| Crystal | Symmetry | Functional | Net magnetic moment [μB/atom] |
|---|---|---|---|
| MgTiNb2 | Pm | r2SCAN | 0.00 |
| AgTaS<sub>3</sub> | Cc | r2SCAN | 0.00 |